First-principles data

| Compound | System | Functional | Remark | Result |
|---|---|---|---|---|
| hydroxylated monoclinic HfO2 (-111) facet with 2.3 terminal OH and 2.3 μ-OH groups per nm² | surface O atom (bonded to 3 Hf, and to Hf of the adsorbate; 1.2 Å below the adsorbate-free surface's top heavy atom) beside the adsorbed product of the step O-Hf(NEtMe)3* + O → O-Hf(NEtMe)2(NMeCHMe)* + OH (earlier: Hf(NEtMe)4 binds at O-H and loses NEtMe as HNEtMe), areal coverage of 0.76 per square nanometer | HSE06 ΔSCF on r²SCAN+rVV10 geometries | its lab check passed, but had no case like this; the product may have lower forms | BE(O 1s) relative to E_vac of the surface prior to adsorption (single-line experimental calibration) 535.17 eV; oxygen 1s core-electron binding energy shift (ΔCEBE) from the same level in the substrate -0.02 eV |
| hydroxylated wurtzite ZnO(10-10), with 3.0 terminal OH, 3.0 bridging OH and 3.0 H2O per nm² | surface O atom (bonded to H and 3 Zn; donating an H bond to O; 1.7 Å below the adsorbate-free surface's top heavy atom) beside reacted HCOOH (split into CHO2 (on Zn) and H (on O)), coverage 0.75 per nm² | HSE06 ΔSCF on r²SCAN+rVV10 geometries | other products may be lower | BE(O 1s) relative to E_vac of the surface prior to adsorption (single-line experimental calibration) 536.53 eV; oxygen 1s core-electron binding energy shift (ΔCEBE) from the same level in the substrate 1.58 eV |
| α-cristobalite SiO2(101) surface with 4.9 single silanol groups per nm² | O atom (in C3MnO3; bonded to C; one of 3 alike) of the adsorbed product of the step O-H* + Mn(MeCp)(CO)3 → O-Mn(CO)3* + MeCpH, areal coverage of 0.61 per square nanometer | HSE06 ΔSCF on r²SCAN+rVV10 geometries | its lab check passed, but had no case like this; the product may have lower forms | BE(O 1s) relative to E_vac of the surface prior to adsorption (single-line experimental calibration) 539.20 eV; oxygen 1s core-electron binding energy shift (ΔCEBE) from the same level in the substrate 1.25 eV |
| AlN(10-10), with one OH on each top Al and one H on each top N | surface O atom (bonded to 2 H and Al; donating 2 H bonds to O; level with the adsorbate-free surface's top heavy atom) beside reacted WF6 (turned into F6OW (with O from the slab, on Al)), coverage 1.08 per nm² | PBEsol ΔSCF on r²SCAN+rVV10 geometries | its lab check passed, but had no case like this; the surface is metastable, as it has a lower form; other products may be lower | BE(O 1s) relative to E_vac of the surface prior to adsorption (single-line experimental calibration) 538.76 eV |
| clean (101) face of TiO2 in the anatase structure | surface O atom (bonded to 3 Ti, and to Ta of the adsorbate; 0.5 Å below the adsorbate-free surface's top heavy atom) beside the adsorbed product of the step Ta(NMe2)5 → Ta(NMe2)4* + NMe2*, areal coverage of 0.86 per square nanometer | PBEsol ΔSCF on r²SCAN+rVV10 geometries | its lab check passed, but had no case like this; the product may have lower forms | BE(O 1s) relative to E_vac of the surface prior to adsorption (single-line experimental calibration) 535.96 eV; oxygen 1s core-electron binding energy shift (ΔCEBE) from the same level in the substrate 0.29 eV |
| NH/TiN(111) (1 ML, bulk-continuation N sites) | O atom (in HO2; bonded to H and O, and to Ti of the surface; donating an H bond to N) of reacted O3 (split into HO2 (with H from the slab, on Ti) and O (on Ti)), areal coverage of 1.08 per square nanometer | r²SCAN ΔSCF on r²SCAN+rVV10 geometries | its lab check passed, but had no case like this; an idealized termination; other products may be lower | O 1s core-level binding energy (CLBE, Fermi-level reference, aligned to one measured peak) 532.64 eV |
| surface-hydroxylated m-ZrO2(001) (7.5 OH_br/nm²) | O atom (in C6H17HfN2O; bonded to H and Hf, and to Zr of the surface) of the adsorbed product of the step O-Hf(NEtMe)3* + H2O → O-Hf(NEtMe)2(OH)* + HNEtMe (earlier: Hf(NEtMe)4 binds at O-H and loses NEtMe as HNEtMe), areal coverage of 0.93 per square nanometer | r²SCAN ΔSCF on r²SCAN+rVV10 geometries | its lab check passed, but had no case like this; the product may have lower forms | BE(O 1s) relative to E_vac of the surface prior to adsorption (single-line experimental calibration) 536.72 eV; oxygen 1s core-electron binding energy shift (ΔCEBE) from the same level in the substrate 1.69 eV; O 1s initial-state shift vs. the substrate line 0.49 eV; relaxation contribution to the O 1s chemical shift with respect to the substrate peak 1.20 eV |
| Si0.5Ge0.5(100) with Si–OH and Ge–H on every dimer, alternating sides along the dimer row | surface O atom (bonded to Si, and to Zn of the adsorbate; level with the adsorbate-free surface's top heavy atom) beside the adsorbed product of the step O-H* + ZnEt2 → O-ZnEt* + C2H6, areal coverage of 0.82 per square nanometer | r²SCAN ΔSCF on r²SCAN+rVV10 geometries | its lab check passed, but had no case like this; one random arrangement of the alloy; the product may have lower forms | BE(O 1s) relative to E_vac of the surface prior to adsorption (single-line experimental calibration) 535.00 eV |